HgC4N2H4Br2 (C2/m), (100) face, 11.9 Å thick film by LDA -> calculated band gap 1.81 eV
Rh3W (I4/mmm), (100) face, 7.6 Å thick film by PBEsol -> calculated band gap 0.00 eV
IrCuS2 (R-3m), (11-20) face, 10.7 Å thick film by optB86b-vdW -> calculated band gap 0.21 eV
SrTl2S2 (R-3m) by HSE06 -> calculated band gap 2.08 eV